## α-Al2O3 [R-3c, no. 167], Au(Al), M_tot = 1 μ_B at q = -1, M_tot = 0 μ_B at q = -2
HSE results
remark: such values missed their lab check
emission width at 0 K (electron capture at charge -1): 0.61 eV
emission width at 0 K (hole capture at charge -2): 0.55 eV